formula & space group & expt. & functional & remark & result \\
\hline
sodium vanadium fluoride NaVF$_3$ & No. 62 & - & r2SCAN+U+rVV10 & - & calculated direct gap E$_g$^dir 2.62 eV \\
strontium lutetium oxide Sr$_2$Lu$_2$O$_5$ & No. 11 & - & r²SCAN & - & calculated direct gap E$_g$^dir 3.77 eV \\
Ca2MnO2(OH)3 & P-1 & - & HSE06 & - & calculated direct gap E$_g$^dir 4.26 eV; theoretical density 2.86 g/cm³ \\
strontium nickel oxide Sr$_4$NiO$_5$ & No. 166 & - & r2SCAN+U & - & calculated direct gap E$_g$^dir 3.38 eV \\
Y2CuSe3Br & P3m1 & - & HSE06 & - & calculated direct gap E$_g$^dir 2.26 eV \\
ThSiN$_3$ & No. 14 & - & HSE06 & - & calculated direct gap E$_g$^dir 1.60 eV \\
magnesium aluminum hydride & No. 65 & - & r²SCAN & - & calculated direct gap E$_g$^dir 4.75 eV \\
tantalum borate & No. 141 & - & HSE06 & - & calculated direct gap E$_g$^dir 5.29 eV \\
lead manganese oxide PbMn$_2$O$_4$ & No. 2 & - & r2SCAN+U+rVV10 & - & calculated direct gap E$_g$^dir 1.31 eV \\
lithium fluoride & No. 187 & LiF (Fm-3m): band gap = 14.2 eV (bulk) & HSE06 & - & calculated direct gap E$_g$^dir 11.50 eV \\
Cs$_2$In$_3$Sb$_3$Te & No. 8 & - & HSE06 & - & calculated direct gap E$_g$^dir 1.33 eV \\
Tl$_5$AsS$_4$ & No. 8 & - & HSE06 & - & calculated direct gap E$_g$^dir 1.55 eV \\
Pb$_6$Te$_5$I$_2$ & No. 12 & - & HSE06 & - & calculated direct gap E$_g$^dir 1.37 eV \\
barium ruthenium hydride Ba$_2$RuH$_6$ & No. 225 & - & HSE06 & - & calculated direct gap E$_g$^dir 3.43 eV \\
sodium lithium gallium hydride Na$_2$LiGaH$_6$ & No. 225 & - & PBEsol & - & calculated direct gap E$_g$^dir 1.01 eV \\
nickel vanadium selenide NiV$_2$Se$_4$ & No. 12 & - & r²SCAN & - & calculated direct gap E$_g$^dir 0.40 eV \\
RbNi(SeH)Se & No. 42 & - & HSE06 & - & calculated direct gap E$_g$^dir 1.42 eV \\
Mg$_4$AsPN$_6$ & No. 8 & - & r²SCAN & - & calculated direct gap E$_g$^dir 4.23 eV \\
lithium silver iridium fluoride LiAg$_2$IrF$_6$ & No. 148 & - & HSE06 & - & calculated direct gap E$_g$^dir 3.18 eV \\
GdVO4 & I41/amd & - & r2SCAN+U & - & calculated direct gap E$_g$^dir 3.41 eV \\
Li2MgF4 & P4122 & - & HSE06 & - & calculated direct gap E$_g$^dir 10.21 eV \\
thallium copper thorium selenide TlCuThSe$_3$ & No. 63 & - & HSE06 & - & calculated direct gap E$_g$^dir 2.62 eV; theoretical density 7.26 g/cm³; E$_{compound}$ − E$_{competing}$ phases -66 meV per atom \\
lithium dysprosium oxide LiDyO$_2$ & No. 62 & - & HSE06 & 4f levels left out & calculated direct gap E$_g$^dir 6.32 eV \\
MnCuP & Fddd & - & r2SCAN+rVV10 & - & calculated direct gap E$_g$^dir 0.58 eV \\
barium hexafluoroplatinate(IV) & No. 148 & - & HSE06 & - & calculated direct gap E$_g$^dir 4.95 eV \\
LaZnPO & No. 129 & band gap = 1.5 eV (approximate) & HSE06 & - & calculated direct gap E$_g$^dir 1.41 eV \\
copper magnesium gallium sulfide CuMg$_2$GaS$_4$ & No. 82 & - & HSE06 & - & calculated direct gap E$_g$^dir 3.02 eV \\
WRuSn & F-43m & - & HSE06 & - & calculated direct gap E$_g$^dir 1.13 eV \\
radium barium germanide RaBaGe & No. 62 & - & HSE06 & - & calculated direct gap E$_g$^dir 0.40 eV; theoretical density 5.82 g/cm³ \\
cesium sodium holmium iodide Cs$_2$NaHoI$_6$ & No. 87 & - & HSE06 & 4f levels left out & calculated direct gap E$_g$^dir 4.47 eV \\
Ag2HgS2 & P21/c & - & HSE06 & - & calculated direct gap E$_g$^dir 1.68 eV \\
lanthanum yttrium oxide La$_2$Y$_4$O$_9$ & No. 12 & - & PBE & - & calculated direct gap E$_g$^dir 3.62 eV \\